First-principles data

We ran HSE06+D3(BJ) on a two-dimensional crystal of monoclinic MoTaSe4 in Pm, No. 6 (layer number N = 1) and found that its density of states within about 0.2 eV of the Fermi level is 0.356 states/eV per atom.
When a hexagonal Al5Si(10-10) slab in P-62m, No. 189 (4.2 Å thick film) is calculated with DFT-r2SCAN (remark: doubtful), the density of states within about 0.2 eV of the Fermi level is 0.471 states/eV per atom.
When a rhombohedral InPdPtLa(11-20) slab in R3m, No. 160 (4.6 Å thick film) is calculated with DFT-HSE06 (remark: doubtful), the density of states within about 0.2 eV of the Fermi level is 0.337 states/eV per atom.
We ran r²SCAN+SOC on a rhombohedral Mo6V(0001) slab in R-3m, No. 166 (18.8 Å thick film) and found that its density of states within about 0.2 eV of the Fermi level is 0.564 states/eV per atom.
We ran r²SCAN+SOC on the (110) surface of IrGaGe2 in Cmcm (10.7 Å film) and found that its density of states within about 0.2 eV of the Fermi level is 0.256 states/eV per atom.
We ran DFT-PBEsol on a monoclinic In3Pt2Y2(001) slab in C2/m, No. 12 (13.6 Å thick film) and found that its density of states within about 0.2 eV of the Fermi level is 0.560 states/eV per atom.
We ran DFT-PBEsol on a monoclinic InAg8Au2(100) slab in C2/m, No. 12 (14.2 Å thick film) and found that its density of states within about 0.2 eV of the Fermi level is 0.277 states/eV per atom.
When a tetragonal Ag4Pd5(100) slab in I4/mmm, No. 139 (12.6 Å thick film) is calculated with DFT-HSE06, the density of states within about 0.2 eV of the Fermi level is 0.381 states/eV per atom.
We ran DFT-r2SCAN on rhombohedral Ni2BaGe in R-3m, No. 166 and found that its density of states within about 0.2 eV of the Fermi level is 0.720 states/eV per atom and its mean Fermi velocity is 4.109 10⁵ m/s.
We ran r²SCAN+rVV10 on a cubic Mg6Si2N(111) slab in Fm-3m, No. 225 (19.5 Å thick film) and found that its density of states within about 0.2 eV of the Fermi level is 0.301 states/eV per atom.
When a monoclinic PtIrGe2(010) slab in P2_1/m, No. 11 (5.5 Å thick film) is calculated with v2-sregTM (remark: doubtful), the density of states within about 0.2 eV of the Fermi level is 0.487 states/eV per atom.
When the (10-10) surface of V3W3Ge2 in R32 (7.9 Å film) is calculated with DFT-r2SCAN, the density of states within about 0.2 eV of the Fermi level is 0.701 states/eV per atom.
When a tetragonal AlAu8(101) slab in I4/mmm, No. 139 (14.4 Å thick film) is calculated with DFT-PBEsol, the density of states within about 0.2 eV of the Fermi level is 0.369 states/eV per atom.
When an orthorhombic SnAu3In(100) slab in Pmmn, No. 59 (3.7 Å thick film) is calculated with DFT-PBEsol (remark: doubtful), the density of states within about 0.2 eV of the Fermi level is 0.331 states/eV per atom.
We ran HSE12s on a rhombohedral AuPd2Pt(11-20) slab in R-3m, No. 166 (11.1 Å thick film) and found that its density of states within about 0.2 eV of the Fermi level is 0.655 states/eV per atom.
When an orthorhombic ZnPdYb(001) slab in Pnma, No. 62 (15.6 Å thick film) is calculated with DFT-r2SCAN (remark: doubtful: the average over energy may be far from the value at the Fermi level itself, and can even change the other way), the density of states within about 0.2 eV of the Fermi level is 2.359 states/eV per atom.
When monoclinic AlAg in C2/m, No. 12 is calculated with DFT-PBEsol, the density of states within about 0.2 eV of the Fermi level is 0.263 states/eV per atom.
When a monoclinic Y8C4Bi(110) slab in C2/m, No. 12 (6.9 Å thick film) is calculated with DFT-PBEsol, the density of states within about 0.2 eV of the Fermi level is 0.777 states/eV per atom.
When an orthorhombic Al5GaNi6(010) slab in Cmmm, No. 65 (12.2 Å thick film) is calculated with DFT-PBEsol, the density of states within about 0.2 eV of the Fermi level is 0.457 states/eV per atom.
We ran r²SCAN+SOC on an orthorhombic MoTa3(100) slab in Pmma, No. 51 (4.6 Å thick film) and found that its density of states within about 0.2 eV of the Fermi level is 1.238 states/eV per atom.
When Fe3Pt4Ni2 in C2/m is calculated with DFT-PBEsol, the density of states within about 0.2 eV of the Fermi level is 0.871 states/eV per atom, the spin polarisation near the Fermi level is -37.05 %, the shear modulus (Hill average) is 97.52 GPa, the Young's modulus (Hill average) is 257.0 GPa, the largest spin moment on one atom is 3.032 μB and the Poisson's ratio (Hill average) is 0.318.
We ran DFT-PBEsol on the (11-20) surface of RuPtAl4 in R-3m (8.3 Å film) and found that its density of states within about 0.2 eV of the Fermi level is 0.388 states/eV per atom.
We ran optB88-vdW on hexagonal In3Pt2Ca3 in P-62m, No. 189 and found that its density of states within about 0.2 eV of the Fermi level is 0.560 states/eV per atom.
When an orthorhombic Pd3Co3Fe(010) slab in Imm2, No. 44 (7.1 Å thick film) is calculated with DFT-r2SCAN, the density of states within about 0.2 eV of the Fermi level is 0.751 states/eV per atom, the spin polarisation near the Fermi level is -65.87 % and the largest spin moment on one atom is 3.265 μB.
We ran r²SCAN+SOC on a rhombohedral BiSn3Au3(0001) slab in R-3, No. 148 (12.1 Å thick film) and found that its density of states within about 0.2 eV of the Fermi level is 0.495 states/eV per atom.
When the (11-20) surface of UB2 in P6/mmm (10.7 Å film) is calculated with DFT-PBEsol, the density of states within about 0.2 eV of the Fermi level is 1.302 states/eV per atom.
We ran AM05 on an orthorhombic Co2La2Mg(010) slab in Immm, No. 71 (11.4 Å thick film) and found that its density of states within about 0.2 eV of the Fermi level is 0.912 states/eV per atom.
When the (100) surface of CeRuSi3 in I4mm (4.1 Å film) is calculated with DFT-HSE06, the density of states within about 0.2 eV of the Fermi level is 0.735 states/eV per atom.
When the (110) surface of Cs2NaTiBr6 in Fm-3m (11.5 Å film) is calculated with DFT (LDA), the density of states within about 0.2 eV of the Fermi level is 0.740 states/eV per atom, the spin polarisation near the Fermi level is 100 % and the largest spin moment on one atom is 1.117 μB.
We ran DFT-PBEsol on tetragonal Al2Rh3W in P4/mmm, No. 123 and found that its density of states within about 0.2 eV of the Fermi level is 0.327 states/eV per atom, its shear modulus (Hill average) is 137.8 GPa, its Young's modulus (Hill average) is 348.5 GPa, its elastic constant C11 is 454.6 GPa, its elastic constant C12 is 122.5 GPa and its elastic constant C13 is 177.7 GPa.
We ran DFT-HSE06 on an orthorhombic Ti3Ge(110) slab in Cmcm, No. 63 (10.0 Å thick film) and found that its density of states within about 0.2 eV of the Fermi level is 0.645 states/eV per atom.
We ran DFT-PBEsol on tetragonal Pt3Mo in I4/mmm, No. 139 and found that its density of states within about 0.2 eV of the Fermi level is 0.779 states/eV per atom and its mean Fermi velocity is 4.238 10⁵ m/s.